According to DFT (r2SCAN), LiO3 (Imm2) has a lowest optic-mode frequency ω_opt,min of 169 cm-1.

According to r²SCAN+U+rVV10, SrCu2O3 (Cmmm) has a lowest optic-mode frequency ω_opt,min of 128 cm-1.

At the r²SCAN+rVV10 level, V2O5 (C2) shows a lowest optic-mode frequency ω_opt,min of -141 cm-1 and a highest Γ-point phonon frequency including LO–TO splitting of 1053 cm-1.

At the r²SCAN+U level, Cu3VO6 (Cmc2_1) shows a lowest optic-mode frequency ω_opt,min of 47 cm-1.

At the r²SCAN+rVV10 level, Mn2Sb2S5 (C2/m) shows a lowest optic-mode frequency ω_opt,min of 19 cm-1.

At the r²SCAN+U+rVV10 level, TaVO5 (P4/n) shows a lowest optic-mode frequency ω_opt,min of 72 cm-1, a highest Γ-point phonon frequency including LO–TO splitting of 1027 cm-1 and a width of the negative-permittivity region between 770 and 1250 cm⁻¹ of 95 cm-1.

At the r²SCAN+U level, NaMnF3 (Pnma) shows a lowest optic-mode frequency ω_opt,min of 11 cm-1.

At the r²SCAN+U level, Na3CaFe2(PO4)3 (C2/c) shows a lowest optic-mode frequency ω_opt,min of 69 cm-1.

According to r²SCAN+rVV10, Ag2Sn2Te3 (R-3m) has a lowest optic-mode frequency ω_opt,min of 34 cm-1 and a highest Γ-point phonon frequency including LO–TO splitting of 143 cm-1.

At the r²SCAN+rVV10 level, Pb3Bi2Te6 (R-3m) shows a lowest optic-mode frequency ω_opt,min of 21 cm-1 and a highest Γ-point phonon frequency including LO–TO splitting of 138 cm-1.

According to r²SCAN+U, VO2(M1) (P2_1/c) has a lowest optic-mode frequency ω_opt,min of 102 cm-1.

At the r²SCAN+rVV10 level, V7SbO20 (P4/n) shows a lowest optic-mode frequency ω_opt,min of 54 cm-1 and a highest Γ-point phonon frequency including LO–TO splitting of 1047 cm-1.

At the r²SCAN+rVV10 level, Bi2VTe4 (R-3m) shows a lowest optic-mode frequency ω_opt,min of 28 cm-1.

According to r²SCAN+D4, GeO(SeO3) (Pnma) has a lowest optic-mode frequency ω_opt,min of 42 cm-1, a highest Γ-point phonon frequency including LO–TO splitting of 914 cm-1, a summed width of the hyperbolic frequency windows of 531 cm-1 and a lowest polar phonon frequency of 184 cm-1.

At the r²SCAN+U level, La2NiTiO6 (P2_1/m) shows a lowest optic-mode frequency ω_opt,min of 85 cm-1.

At the r²SCAN+U level, Ra2BaNiO4 (P4/nmm) shows a lowest optic-mode frequency ω_opt,min of 30 cm-1.